{"compound": "rhombohedral barium titanate", "method": "r²SCAN+rVV10", "rigidity modulus [GPa]": 56, "E [GPa]": 146, "experiment": "BaTiO3 (P4mm): Young's modulus 110 GPa (298 K, poled ceramic); BaTiO3 (tetragonal, P4mm): shear modulus 67 GPa (polycrystal, 293 K, isotropic average from single-crystal data)"}
{"compound": "cubic ZnO (zinc oxide)", "space_group": "F-43m", "method": "r²SCAN", "rigidity modulus [GPa]": 41, "E [GPa]": 113, "experiment": "ZnO (P63mc): shear modulus 45.6 GPa (ceramic, pore-free), Young's modulus 127 GPa (ceramic, 298 K, extrapolated to zero porosity)"}
{"compound": "chalcopyrite zinc silicon arsenide", "space_group": "I-42d", "method": "r²SCAN+rVV10", "rigidity modulus [GPa]": 49, "E [GPa]": 121}
{"compound": "monoclinic Fe3Se4 (triiron tetraselenide)", "space_group": "C2/m", "method": "r²SCAN", "rigidity modulus [GPa]": 15, "E [GPa]": 39}
{"compound": "monoclinic LiTi4VO8", "space_group": "C2/m", "method": "r²SCAN+U", "rigidity modulus [GPa]": 62, "E [GPa]": 155}
{"compound": "tetragonal Ra3SiO5", "space_group": "I4/mcm", "method": "r²SCAN", "rigidity modulus [GPa]": 33, "E [GPa]": 87}
{"compound": "tetragonal Pd4Au3Zn", "space_group": "I4/mmm", "method": "r²SCAN", "rigidity modulus [GPa]": 25, "E [GPa]": 71}
{"compound": "orthorhombic KSnBr3 (potassium tin tribromide)", "space_group": "Pnma", "method": "r²SCAN+rVV10", "rigidity modulus [GPa]": 9, "E [GPa]": 24}
{"compound": "orthorhombic Sr3MgGeN4", "space_group": "Pnna", "method": "r²SCAN", "rigidity modulus [GPa]": 44, "E [GPa]": 113}
{"compound": "Ti2Ni3Ir3", "space_group": "Pmmm", "method": "r²SCAN+rVV10", "rigidity modulus [GPa]": 141, "E [GPa]": 358}
{"compound": "monoclinic Ba15CaO4F24", "space_group": "Cm", "method": "r²SCAN", "rigidity modulus [GPa]": 21, "E [GPa]": 56}
{"compound": "orthorhombic CuAsTe", "space_group": "Pnma", "method": "r²SCAN+rVV10", "rigidity modulus [GPa]": 23, "E [GPa]": 61}
{"compound": "monoclinic potassium hexafluoroyttrate", "method": "r²SCAN", "rigidity modulus [GPa]": 14, "E [GPa]": 37}
{"compound": "orthorhombic IrS2 (iridium disulfide)", "space_group": "Pnma", "method": "r²SCAN", "rigidity modulus [GPa]": 82, "E [GPa]": 205}
{"compound": "tetragonal Ta3Ru5B2", "space_group": "P4/mbm", "method": "r²SCAN", "rigidity modulus [GPa]": 173, "E [GPa]": 437}
{"compound": "hexagonal Ti2Ge", "space_group": "P63/mmc", "method": "r²SCAN", "rigidity modulus [GPa]": 83, "E [GPa]": 207}
{"compound": "orthorhombic BaAg2SiTe4", "space_group": "I222", "method": "r²SCAN", "rigidity modulus [GPa]": 11, "E [GPa]": 29}
{"compound": "tetragonal LiRh3Zn4", "space_group": "I4/mmm", "method": "r²SCAN", "rigidity modulus [GPa]": 69, "E [GPa]": 179}
{"compound": "monoclinic Na2AgGdBr6", "space_group": "C2", "method": "r²SCAN+rVV10", "rigidity modulus [GPa]": 9, "E [GPa]": 22}
{"compound": "Zr8C4O3", "space_group": "C2/m", "method": "r²SCAN", "rigidity modulus [GPa]": 125, "E [GPa]": 310}
{"compound": "Sc3AgS", "space_group": "Pnma", "method": "r²SCAN", "rigidity modulus [GPa]": 41, "E [GPa]": 105}
{"compound": "monoclinic CuZr24W7N48", "space_group": "Cm", "method": "r²SCAN", "rigidity modulus [GPa]": 75, "E [GPa]": 200}
{"compound": "orthorhombic Ti3NbIr2", "space_group": "Pmmm", "method": "r²SCAN", "rigidity modulus [GPa]": 79, "E [GPa]": 209}
{"compound": "Ti4AlGe7", "space_group": "I-4m2", "method": "PBEsol", "rigidity modulus [GPa]": 90, "E [GPa]": 216}